{"formula": "Ga₅MgCa₆", "sg": "#65", "xc": "DFT-r2SCAN", "rigidity modulus [GPa]": 22.6, "elastic modulus (E) [GPa]": 56.8, "Poisson ratio": 0.26, "mass per unit volume [g/cm³]": 3.38, "bulk modulus (K) [GPa]": 38.6, "universal elastic anisotropy (AU)": 2.3}